Computed values

Q: What does hybrid DFT (HSE06) give for W_Hf in o-hafnium oxide in No. 29 (net spin 2 μB at charge -2 and 1 μB at charge -3) (remark: one charge is never the lowest (negative U))?
A: The transition level ε(2-/3-) measured from the VBM is 5.12 eV and the transition level ε(2-/3-) measured down from the CBM is 0.97 eV.

Q: What does HSE06-D3(BJ)//r²SCAN+rVV10 with a ωB97M-V cluster correction give for the etch step (*O)SiF3 + HF(g) + NH3(g) → *OH + NH3(g) + SiF4(g) (HF breaking the last Si-O back bond, with NH3 as the proton's relay; once the site has reacted with 2 HF) on amorphous SiO2 with 4.1 F per nm² (at the Si that starts bonded to F at 1.56, F at 1.57, F at 1.57 and O at 1.60 Å, whose 1.60 Å bond breaks, 1.45 nm² cell) (remark: r2SCAN+rVV10 missed its lab check on barriers; a barrierless path may exist; a higher saddle may lie on the way; one patch of a glass that a learned potential made; one site of one small amorphous model; the saddle covers only a later part of the step; the saddle covers only part of the step; the surface is metastable, as it has a lower form)?
A: The reverse activation energy relative to the adsorbed products is 0.11 eV.

Task: estimate the rev-vdW-DF2 result for the reaction Si3H8* → SiH3SiH2* + SiH3* on Si-terminated PtSi(011) (axes b < a < c) precovered with 6.3 Cl per nm² (1.58 nm² cell).
Answer: silicon–silicon distance in the transition structure (bond being broken) 2.67 angstrom, rigid-slab imaginary frequency at the first-order saddle point, given as a positive number 151 cm^-1, net atomic Bader charges summed over the adsorbate in the transition state 0.46 e and zero-point energy correction to the forward activation energy -0.01 eV

Q: What does hybrid DFT (HSE06) give for Mg on Si's site next to Mg on Si's site in 4H-SiC in P63mc (4H polytype, charge 0, spin 2, on the hexagonal site of Si and the quasi-cubic site of Si, about C1 symmetry, nucleus: C with 3 Si at 1.84 to 1.85 Å and 1 Mg at 2.11 Å, 3.25 Å from the atom with the most spin) (remark: a state with opposed spins is lower; the ground state is unsure)?
A: The A_iso(¹³C) is 9.82 MHz, the axial component b of the carbon-13 hyperfine tensor (A∥ = a + 2b) is 6.28 MHz, the ∫(ρ↑ − ρ↓) dV over the atom's Voronoi cell is 0.279 electrons, the s contribution to the site's PAW-sphere spin magnetisation is 0.011 electrons and the l = 1 component of the spin population in the atom's PAW sphere is 0.155 electrons.